First-principles data

With DFT-r2SCAN, we obtain for an La atom dissolved interstitially in amorphous SiOCN with 11% H content (ground-state site in each structural model, averaged over models) (remark: not checked against measurements; the glass is a bond-switching model; charge or spin leaves the guest in some cells) a (+/0) charge transition level above the VBM of 3.16 eV. Calculations on O_i defect in amorphous In-Ga-Zn oxide, cation ratio In:Ga:Zn = 2:3:1 (site of a peroxide dumbbell at defect charge 0, one O lying 1.97 Å from Ga and 2.33 and 2.58 Å from two In, its partner 2.29 and 2.43 Å from two In) with DFT-r2SCAN (remark: a learned potential made the glass; not checked against measurements, and a related check on crystals missed; one site in one model) yield a (0/2-) charge transition level above the VBM of 0.63 eV. Calculations on Sb on Zn's site in wurtzite ZnO [P63mc] with r2SCAN with HSE06 band edges (remark: the host's gap may be too narrow) yield a (2+/+) charge transition level above the VBM of 1.32 eV and a (2+/+) charge transition level below the CBM of 1.23 eV. Calculations on a single Se vacancy in suspended monolayer 2H-WSe2 subjected to 4% equibiaxial tension with r2SCAN+rVV10 (remark: such values missed their lab check) yield a (0/-) charge transition level above the VBM of 1.26 eV, a (0/-) charge transition level below the CBM of -0.14 eV and a (0/-1) charge transition level relative to the vacuum level of -4.15 eV.